Simulation summary

At the HSE06 hybrid DFT level, holes trapped by the film itself in amorphous La2O3 (mean over sites) (remark: this method failed its lab check; a learned potential made the glass) shows an effective Hubbard correlation energy U of the defect in the +1 charge state of -0.85 eV.
According to r²SCAN+rVV10, amorphous silicon calcium barium oxide (Ca/(Si+Ca+Ba) = 0.24, Ba/(Si+Ca+Ba) = 0.19) (remark: a learned potential made the glass; this method failed its lab check; its conductivities tend to be low) has an Allen–Feldman (AF) thermal conductivity at T = 300 K of 0.634 W/mK and a coefficient of thermal diffusivity at 300 K of 0.335 mm²/s.
According to HSE06 hybrid DFT, amorphous SiAlTiON (25.7 at.% Si, 8 at.% Al, 2.5 at.% Ti, 54.9 at.% O and 8.9 at.% N) (remark: a learned potential made the glass) has a computed gap with tail states of 3.699 eV.
At the r²SCAN+rVV10 level, amorphous Si₀.₈₅N₀.₁₅:H (20 at.% H, 2.154 g/cc) (remark: a learned potential made the glass; this method failed its lab check; its conductivities tend to be low) shows an Allen–Feldman thermal conductivity κ_AF at T = 100 K of 0.356 W/mK, an Allen–Feldman thermal conductivity κ_AF at T = 150 K of 0.471 W/mK, an Allen–Feldman thermal conductivity κ_AF at T = 200 K of 0.540 W/mK, an Allen–Feldman thermal conductivity κ_AF at T = 250 K of 0.582 W/mK, an Allen–Feldman thermal conductivity κ_AF at T = 400 K of 0.640 W/mK and an Allen–Feldman thermal conductivity κ_AF at T = 500 K of 0.656 W/mK.
According to r²SCAN with HSE06's shift, amorphous Hf38Zr36Ta26 oxide (remark: a learned potential made the glass) has a computed E_Tauc of 4.808 eV and a refractive index (633 nm) of 2.159.
At the r²SCAN+rVV10 level, amorphous lanthanum tantalum oxide (Ta/(La+Ta) = 0.49) (remark: a learned potential made the glass; this method failed its lab check; its conductivities tend to be low) shows an Allen–Feldman (AF) thermal conductivity at T = 300 K of 0.678 W/mK and a coefficient of thermal diffusivity at 300 K of 0.309 mm²/s.
At the r2SCAN meta-GGA level, amorphous Al50Zr35Ba15 oxide (remark: a learned potential made the glass) shows a low-frequency dielectric constant of 14.334.
According to r2SCAN meta-GGA, amorphous Si₀.₄₈₇N₀.₅₁₃:H (24 at.% H, 2.802 g/cc) (remark: a learned potential made the glass) has a low-frequency dielectric constant of 8.007.
According to r²SCAN+rVV10, amorphous zirconium titanium aluminum oxide (Zr₀.₈₅Ti₀.₀₉Al₀.₀₆O₁.₉₇) (remark: a learned potential made the glass) has a material density of 5.323 g/cm3, a Young's modulus of 145.579 GPa, an average cation coordination of 6.465, an average bond length d_avg of 2.108 Å and a formation energy per atom (E_form) of -3.608 eV atom⁻¹.
According to r²SCAN+rVV10, amorphous S-Si-Ge (33 at.% Si and 17 at.% Ge, balance S) (remark: a learned potential made the glass) has a high-frequency relative permittivity (ε_∞) of 5.93 and an ε_s of 8.07.
According to r²SCAN+rVV10, amorphous IGZO (Zn:In:Ga = 55:24:21) (remark: a learned potential made the glass) has a material density of 5.78 g/cm3.
According to HSE06 hybrid DFT, a C interstitial defect (Cᵢ) in amorphous SrTiO₃ (remark: this method failed its lab check; a learned potential made the glass) has a σ[ε(+2/-2)] over sites, level referenced to the VBM of 0.20 eV.
At the r²SCAN+rVV10 level, amorphous titanium silicon tantalum oxide (Si/(Ti+Si+Ta) = 0.29, Ta/(Ti+Si+Ta) = 0.14) (remark: a learned potential made the glass) shows a mean Born charge of O of -2.27 e, a mean Born charge of Si of 3.90 e, a mean Born charge of Ta of 6.01 e and a mean Born charge of Ti of 4.77 e.
At the r2SCAN meta-GGA level, Fe-B-Ni glass (28 at.% B and 12 at.% Ni, balance Fe) (remark: a learned potential made the glass) shows a material density of 7.339 g/cm3, an average coordination number of 11.925, an average bond length d_avg of 2.407 Å and a formation energy per atom (E_form) of -0.027 eV atom⁻¹.
According to r²SCAN+rVV10, amorphous Zr37Al34Ta29 oxide (remark: a learned potential made the glass) has a harmonic lattice specific heat C_V at 500 K of 0.507 J g⁻¹ K⁻¹ and a harmonic lattice specific heat C_V at 600 K of 0.528 J g⁻¹ K⁻¹.
At the r²SCAN+rVV10 level, amorphous SiSrON (38.3 at.% Si, 2.4 at.% Sr, 19.5 at.% O and 39.7 at.% N) (remark: a learned potential made the glass) shows a mean Born charge of N of -2.29 e, a mean Born charge of O of -1.92 e, a mean Born charge of Si of 3.20 e and a mean Born charge of Sr of 2.53 e.
At the r²SCAN+rVV10 level, amorphous indium silicon aluminum oxide (Si/(In+Si+Al) = 0.26, Al/(In+Si+Al) = 0.06) (remark: a learned potential made the glass; this method failed its lab check; its conductivities tend to be low) shows an Allen–Feldman thermal conductivity κ_AF at T = 600 K of 0.751 W/mK.
At the r²SCAN+rVV10 level, amorphous silicon aluminum zirconium oxide (Al/(Si+Al+Zr) = 0.2, Zr/(Si+Al+Zr) = 0.16) (remark: a learned potential made the glass) shows a material density of 2.677 g/cm3, a Young's modulus of 64.666 GPa, an average cation coordination of 4.227, an average bond length d_avg of 1.737 Å and a formation energy per atom (E_form) of -3.072 eV atom⁻¹.
According to r²SCAN with HSE06's shift, amorphous Ge-Te-As-Se (22 at.% Te, 21 at.% As and 16 at.% Se, balance Ge) (remark: a learned potential made the glass) has a refractive index (1550 nm) of 4.280.
At the r²SCAN with HSE06's shift level, amorphous Si49Al22B21Zn8 oxide (remark: a learned potential made the glass) shows a computed E_Tauc of 6.253 eV and a refractive index (633 nm) of 1.538.
At the r2SCAN meta-GGA level, substitutional Ge on the Si site (GeSi) in amorphous SiO₂ (mean over sites) (remark: the same calculation in HSE06 failed its lab check; a learned potential made the glass) shows a (0/-) level relative to the valence band maximum of 5.73 eV, a (-/2-) level relative to the valence band maximum of 5.53 eV and a (0/2-) level relative to the valence band maximum of 5.63 eV.
At the r2SCAN meta-GGA level, amorphous Fe65B17P13Zr5 (remark: a learned potential made the glass) shows a harmonic lattice specific heat C_V at 500 K of 0.502 J g⁻¹ K⁻¹ and a harmonic lattice specific heat C_V at 600 K of 0.511 J g⁻¹ K⁻¹.
At the r²SCAN+rVV10 level, amorphous Hf76Y18La6 oxide (remark: a learned potential made the glass) shows a material density of 8.70 g/cm3.
According to r2SCAN meta-GGA, amorphous titanium zinc tantalum oxide (Ti₀.₇₆Zn₀.₁₇Ta₀.₀₇O₁.₈₆₅) (remark: a learned potential made the glass) has a low-frequency dielectric constant of 31.343.
At the r²SCAN+rVV10 level, amorphous Ge-Se-Te (32 at.% Se and 20 at.% Te, balance Ge) (remark: a learned potential made the glass; this method failed its lab check; its conductivities tend to be low) shows an Allen–Feldman thermal conductivity κ_AF at T = 600 K of 0.186 W/mK.
According to r²SCAN+rVV10, amorphous Sb39Ge22Te39 (remark: a learned potential made the glass; this method failed its lab check; its conductivities tend to be low) has an Allen–Feldman (AF) thermal conductivity at T = 300 K of 0.157 W/mK and a coefficient of thermal diffusivity at 300 K of 0.126 mm²/s.
According to r2SCAN meta-GGA, amorphous SiMgON (34.2 at.% Si, 2.6 at.% Mg, 48.1 at.% O and 15.2 at.% N) (remark: a learned potential made the glass) has a computed gap with tail states of 3.914 eV.
At the r²SCAN+rVV10 level, amorphous SiAlON (27.7 at.% Si, 9.2 at.% Al, 50.4 at.% O and 12.6 at.% N) (remark: a learned potential made the glass) shows a Cahill–Pohl κ_min at 300 K of 1.2 W/mK, a Cahill–Pohl κ_min(T → ∞) of 1.5 W/mK, a longitudinal sound velocity of 6.84 km/s and a transverse sound velocity of 4.02 km/s.
At the r2SCAN meta-GGA level, amorphous Si59Y30Sr11 oxide (remark: a learned potential made the glass) shows a low-frequency dielectric constant of 9.315.
At the r²SCAN+rVV10 level, amorphous Se-S-Ge-P (31 at.% S, 23 at.% Ge and 7 at.% P, balance Se) (remark: a learned potential made the glass) shows a mean Born charge of Ge of 2.42 e, a mean Born charge of P of 1.65 e, a mean Born charge of S of -1.23 e and a mean Born charge of Se of -0.74 e.
According to r2SCAN meta-GGA, amorphous hafnium yttrium titanium oxide (Y/(Hf+Y+Ti) = 0.37, Ti/(Hf+Y+Ti) = 0.11) (remark: a learned potential made the glass) has a low-frequency dielectric constant of 19.494.
At the r²SCAN+rVV10 level, amorphous C95Si5 at 3.450 g/cm³ (remark: a learned potential made the glass; the glass is under strong stress) shows a harmonic lattice specific heat C_V at 500 K of 1.14 J g⁻¹ K⁻¹ and a harmonic lattice specific heat C_V at 600 K of 1.31 J g⁻¹ K⁻¹.